At the DFT (PBEsol) level, CuAu-type GaInAs2 (+2% uniaxial strain along [110]) shows an a-axis lattice constant of 4.173 Å, a c lattice constant of 5.863 Å, a ρ_calc of 5.440 g/cm3, a nearest-neighbor distance averaged over all atoms of 2.518 Å, a minimum first-shell distance around Ga of 2.485 Å and a maximum first-shell bond length around gallium of 2.485 Å.